First-principles data

orthorhombic Cl2O4PbSb2Sn [Amm2] | r2SCAN | mean electron mass 0.38 electron masses
Lu2NbVCo8 [P-4m2], 1 + 1 superlattice | PBEsol+DMFT | largest lasting moment of a d shell in the paramagnet 0.860 μB | largest instantaneous moment of a d shell 2.174 μB | mass enhancement of the quasiparticles 1.536